Computed values

- C on O's site with added H near the interface of amorphous HfO2 on amorphous InGaZnO4, 0.9 Å into the amorphous InGaZnO4 from interface 1: TASK (remark: one site in one model; shallow levels aren't counted; the passivant doesn't stay bonded at the defect; includes a wider rearrangement of the stack; its depth differs with its charge) most stable defect charge state with the Fermi energy at the amorphous InGaZnO4 valence-band edge 7 e, charge state of lowest formation energy at the conduction band minimum of amorphous InGaZnO4 3 e
- oxygen vacancy near the a-SiO2/a-InGaZnO4 interface, depth in a-SiO2 = 0.1 Å, relative to interface 2: HSE06 hybrid DFT (remark: one site in one model; shallow levels aren't counted; a nearby site is lower; a lower state of another sort isn't counted) most stable defect charge state with the Fermi energy at the amorphous InGaZnO4 valence-band edge 2 e, charge state of lowest formation energy at the conduction band minimum of amorphous InGaZnO4 0.00 e